Simulation summary

wurtzite ZnO (P63mc), Ag on Zn's site, charge +1, spin 1, about Cs symmetry, nucleus: Zn with 4 O at 1.95 to 2.02 Å, 3.42 Å from the atom with the most spin, mean of 3 alike; HSE06; CQ(⁶⁷Zn) 12.0 MHz; EFG asymmetry (Vxx − Vyy)/Vzz 0.44; spin density integrated over the atom's Voronoi cell 0.003 electrons; net s-electron spin within the atom's projector augmented-wave sphere -0.002 electrons; site-projected net spin of p character (PAW sphere) -0.002 electrons; d-orbital spin population in the atom's PAW sphere 0.008 electrons
InGaZnO4 (P2/m), (N_O–Si_Ga) defect complex, Ga and Zn ordered in rows, charge +1, spin 1/2, on the O site with 2 Ga and 2 Zn at a mean 2.03 Å, about C1 symmetry, nucleus: Zn with 3 O at 1.97 to 2.00 Å and 1 N at 2.04 Å, 2.04 Å from the atom with the most spin; DD-PBE0 on HSE06 geometries; CQ(⁶⁷Zn) -7.50 MHz; spin density integrated over the atom's Voronoi cell 0.002 electrons